α-quartz SiO2 (P3_221), C-vacancy pair (CSi–VO), charge -1, spin 1/2, about C1 symmetry, nucleus: O with 2 Si at 1.62 to 1.65 Å, 3.08 Å from the atom with the most spin / r2SCAN on HSE06 geometries (remark: in a test radical the isotropic part was over 25% off the all-electron value) / isotropic part of the ¹⁷O hyperfine tensor -9.12 MHz / ¹⁷O axial hyperfine parameter b with A∥ = a + 2b -1.09 MHz